Pt2Te (space group P63/mmc), P substituting for Te, 1 in 8; HSE06; N(E) within ~0.4 eV of E_F 0.340 states/eV per atom
In₃Mg₂S₈V (space group R3̄m, #166), neutral vanadium self-interstitial, supercell of 28 atoms; HSE06; N(E) within ~0.4 eV of E_F 0.030 states/eV per atom; spin polarization near the Fermi level 6.86 %; total magnetization of the cell 7 μ_B; largest atomic spin magnetic moment 2.457 μ_B
MgZr2In (space group I4/mmm); r²SCAN; N(E) within ~0.4 eV of E_F 0.846 states/eV per atom
Ag₂S₆SbV₃ (space group P31m, #157), Cl-for-S substitution (3-fold site), 1 in every 18 substituted; HSE06; N(E) within ~0.4 eV of E_F 0.424 states/eV per atom
FeHfMnZr (space group F4̄3m, #216), neutral Zr antisite on the Fe site, supercell of 32 atoms; HSE06; N(E) within ~0.4 eV of E_F 0.393 states/eV per atom; spin polarization near the Fermi level -2.19 %; total magnetization of the cell 1.214 μ_B; largest atomic spin magnetic moment 0.728 μ_B
NbS₆Sn₂, Al-for-Sn substitution in a sheet, 1 in every 8 substituted; HSE06; N(E) within ~0.4 eV of E_F 0.181 states/eV per atom
Ba₂O₆RuTa (space group P4/mmm, #123); optB86b-vdW; N(E) within ~0.4 eV of E_F 0.283 states/eV per atom; largest atomic spin magnetic moment 0.000 μ_B
BiCu₆O₈ (space group Fm3̄m, #225), neutral C interstitial defect, supercell of 30 atoms; AM05; N(E) within ~0.4 eV of E_F 0.484 states/eV per atom
CSe₃Ta₃ (space group R3̄, #148); r2SCAN+D3(BJ); N(E) within ~0.4 eV of E_F 0.392 states/eV per atom
SiSrZn (space group P6₃/mmc, #194), Ga-for-Si substitution, 1 in every 8 substituted; SOGGA; N(E) within ~0.4 eV of E_F 0.352 states/eV per atom
Ge₁₁Sn (space group C222, #21); WC; N(E) within ~0.4 eV of E_F 0.059 states/eV per atom
AlSr₂Zn₇ (space group P4̄m2, #115); r2SCAN+rVV10; N(E) within ~0.4 eV of E_F 0.434 states/eV per atom
Ga₂La₂Ni₃ (space group P2₁/m, #11), neutral La vacancy (12-fold site), supercell of 28 atoms; AM05; N(E) within ~0.4 eV of E_F 0.662 states/eV per atom
Ba3SrSi8 (space group P-3m1); r²SCAN; N(E) within ~0.4 eV of E_F 0.245 states/eV per atom; isotropic shear modulus μ (Hill approximation) 41.62 GPa; aggregate Young's modulus Y (VRH) 100.4 GPa; c11 127.2 GPa; c12 34.74 GPa; c13 28.51 GPa
Au₃SnTa₁₂ (space group Fm3̄, #202); HSE06; N(E) within ~0.4 eV of E_F 0.570 states/eV per atom; E_mix (ref. Ta₃Sn and Ta₃Au, both Pm3̄n) -12.02 meV per atom
AuGa₄Ge₃Sr₂ (space group P4̄m2, #115), neutral Sr self-interstitial, supercell of 40 atoms; HSE06; N(E) within ~0.4 eV of E_F 0.259 states/eV per atom
Mo2CrMn3 (space group R-3m); HSE06; N(E) within ~0.4 eV of E_F 0.804 states/eV per atom
Ga₈MgNi₆ (space group R3̄, #148), neutral Ni self-interstitial, supercell of 30 atoms; HSE06; N(E) within ~0.4 eV of E_F 0.254 states/eV per atom
Ca₂Pt₃Si₄Zn (space group C222, #21), Sb-for-Si substitution (site 1 of 3), 1 in every 12 substituted; r2SCAN+D3(BJ)-ATM; N(E) within ~0.4 eV of E_F 0.359 states/eV per atom
V₄WZr (space group F4̄3m, #216), neutral vanadium antisite on the Zr site, supercell of 24 atoms; WC; N(E) within ~0.4 eV of E_F 1.242 states/eV per atom
Cr4BiSe8 (space group R-3m), neutral Se vacancy (site 1 of 2), 26-atom cell; r2SCAN+rVV10; N(E) within ~0.4 eV of E_F 0.257 states/eV per atom; spin polarization near the Fermi level 88.15 %; total magnetization of the cell 24.05 μ_B; largest atomic spin magnetic moment 3.216 μ_B
InIrO₈Sc₂ (space group Cmmm, #65), neutral Li interstitial defect, supercell of 24 atoms; GGA-PBEsol; N(E) within ~0.4 eV of E_F 0.438 states/eV per atom
Rh3Cu5 (space group R-3m), neutral Cu vacancy (site 1 of 3), 32-atom cell; HSEsol; N(E) within ~0.4 eV of E_F 0.644 states/eV per atom
Cu₃GeLa₂ (space group Fmmm, #69), neutral Ge antisite on the Cu site (site 2 of 2), supercell of 36 atoms; GGA-PBEsol; N(E) within ~0.4 eV of E_F 0.679 states/eV per atom